First-principles data

At the LAK on r²SCAN geometries level, an O atom (bonded to 2 Ga and 1 Zn at 1.83 to 1.96 Å) in amorphous InGaZnO4 (defect-free, quenched sample 8) (remark: such values missed their lab check; a learned potential made the glass) shows a ¹⁷O QCC (C_Q) of 4.26 MHz.